CdSnO3 (Pnma): calculated and measured properties

### Longitudinal speed of sound
| source | value | notes |
|---|---|---|
| measured | 6.33 km/s | perovskite structure, polycrystal |
| DFT (r2SCAN) | 6.22 km/s | calculated |

### Transverse speed of sound
| source | value | notes |
|---|---|---|
| measured | 3.38 km/s | perovskite structure, polycrystal |
| DFT (r2SCAN) | 3.29 km/s | calculated |

### Density
| source | value | notes |
|---|---|---|
| measured | 7.615 g/cm³ | perovskite type, X-ray cell volume |
| r2SCAN+rVV10 | 7.72 g/cm³ | calculated |
| DFT (PBEsol) | 7.676 g/cm³ | calculated |
| DFT (r2SCAN) | 7.65 g/cm³ | calculated |
| hybrid DFT (HSE06) | 7.68 g/cm³ | calculated |
| HSEsol | 7.88 g/cm³ | calculated |
| DFT (PBE) | 7.31 g/cm³ | calculated |